Simulation summary

S1 Sn1 Te1 in P3m1, freestanding sheet, 1L by LDA (VWN) → calculated bandgap 0.00 eV
S2 Se1 Zn3(11-20) surface in P3m1, 5.8 Å thin film by GLLB-SC → calculated bandgap 3.97 eV
Si2P2S in Cmc21, (010) surface, 12.5 Å film by hybrid DFT (HSE06) → calculated bandgap 1.94 eV
Bi1 Br1 I2 Sb2(100) surface in P2_1, 8.7 Å thin film by PBE+D4 → calculated bandgap 1.17 eV